Computed values

With r2SCAN+rVV10, we obtain for ZrIr2SSe5 in Cm, no. 8 a density of states within about 0.2 eV of the Fermi energy of 0.468 states/eV per atom. With PBEsol, we obtain for Ge7C in Amm2, no. 38 a density of states within about 0.2 eV of the Fermi energy of 0.137 states/eV per atom, an arithmetic mean of the Voigt and Reuss shear moduli of 47.08 GPa, a Young's modulus E in the Hill approximation of 117.5 GPa, a Poisson's ratio (Voigt–Reuss–Hill average) of 0.248, a Vickers hardness (empirical model) of 7.109 GPa and a longitudinal sound velocity v_l (polycrystalline) of 5.089 km s⁻¹. With LDA (VWN), we obtain for silver rhodium copper silicide (AgRhCuSi) in F-43m, no. 216 (with the lattice vectors of IrRhCuSi) a density of states within about 0.2 eV of the Fermi energy of 0.434 states/eV per atom and a mean Fermi speed of 7.462 10⁵ m/s. Calculations on Sc3GaO in P63/mmc with HISS yield a density of states within about 0.2 eV of the Fermi energy of 0.756 states/eV per atom.